Simulation summary

Crystal; Space group; Case; Method; Result; measured
BaCsCl3; I4/mcm, tetragonal; -; r2SCAN+rVV10; total magnetic moment per atom 0.0 μB per atom; -
TlKI2; Cm, monoclinic; -; HSE; calculated direct band gap 3.44 eV; -
Th4SrO9; I-4, tetragonal; -; r²SCAN; cell volume per atom 16 Å^3/atom; -
NiAlB; Cmcm; -; GGA-PBE; cell volume per atom 11 Å^3/atom; -
arsenopyrite-type RuSbTe; P21/c; -; HSE; calculated direct band gap 1.27 eV; band gap = 0.5 eV (thermal gap, from data above 500 K, resistivity vs temperature)
CoZrAs; R3m, rhombohedral; wavelength: 633, thickness: 10; r²SCAN; "flat-surface absorptance averaged over the solar spectrum 51 %; luminous transmittance T_lum at a film thickness of 10 nm 19 %; width of the hyperbolic energy window 0.00 eV"; -
HgKP; P63/mmc, hexagonal; -; GGA-PBE; "crystal density 5.18 g cm⁻³; energy relative to competing phases 59 meV per atom; cohesive energy Ec 1.82 eV per atom; Fermi-level density of states 0.03 per eV per atom"; -
PbCa4O5; P21/m, monoclinic; no spin; r2SCAN+rVV10; cell volume per atom 14 Å^3/atom; -